According to LDA, MgCdZn₄O₆ (space group Cmmm) has a volume of 9.9 Å³ per atom.
According to HSE06, a (112̄0)-oriented ULa₂O₆ surface (space group P3̄m1) (film 3.9 angstroms in thickness) has an electron affinity of 2.20 eV.
At the PBEsol level, a (100)-oriented CaPSe₃ surface (space group P2₁/c) (film 11.3 angstroms in thickness) shows an electron affinity of 3.48 eV.
According to r2SCAN+D3(BJ)+SOC, a zinc-for-gallium substitution (site 3 of 4) in Ga₄AlP₂Sb₃ (space group R3m) (1 out of 16) (remark: doubtful: it includes the strain energy of another functional's geometry) has a substitution energy of 0.15 eV.
According to r2SCAN+D3(BJ)-ATM, the (101) surface of CsRu2As2 (space group I4/mmm) (11.6 Å film) has a density of states within about 0.2 eV of the Fermi level of 0.691 states/eV per atom.
According to HSE06, GaAl₄As₅ (space group I4̄m2) has a calculated band gap of 2.07 eV.
According to r²SCAN, the (110) surface of Y2PdAg (space group P4/mmm) (9.9 Å film) has a work function of 3.17 eV.
According to N12, a (100)-oriented La₂RhAl₄Ge₂ surface (space group I4/mmm) (film 8.5 angstroms in thickness) has a work function of 3.25 eV.
At the PBEsol level, Sr2Pt3AuGe4 (space group P-4m2) shows a density of states within about 0.4 eV of the Fermi level of 0.439 states/eV per atom.
At the r2SCAN+D3(BJ) level, a neutral selenium-site vacancy (site 3 of 3) in W₃VS₅Se₃ (space group P3m1) (relative to the pure elements, supercell of 36 atoms) shows a formation energy of 2.80 eV.
At the r2SCAN+D3(BJ) level, a chlorine-for-selenium substitution (site 4 of 4) in Pt₃TeSSe₄ (space group P3m1) (1 out of 16) shows a lattice constant a of 3.752 Å, a lattice constant c of 15.68 Å, a mean distance from the doped site to its 3 nearest neighbours of 2.556 Å and a change in volume per atom of 0.399 %.
At the r2SCAN+D3(BJ)+SOC level, a neutral Ag vacancy in CaPd2Ag4 (space group I4/mmm) (28-atom cell) shows a density of states within about 0.4 eV of the Fermi level of 0.321 states/eV per atom.
According to r²SCAN, the (100) surface of Sc5NO5 (space group C2/m) (14.0 Å film) has a work function of 2.61 eV.
According to optB88-vdW, Ag₂GaSnSe₄ (space group I4̄) has a density of states within about 0.4 eV of the Fermi level of 0.308 states/eV per atom.
At the HSE06 level, a tin-for-arsenic substitution in In₆P₅As (space group Pm) (1 out of 4) (remark: doubtful: it includes the strain energy of another functional's geometry) shows a substitution energy of 2.14 eV.
At the LDA level, a (001)-oriented KNaZnSe₂ surface (space group C2/c) (film 5.4 angstroms in thickness) (remark: doubtful: it includes the strain energy of another functional's geometry) shows a surface energy of 0.44 J/m².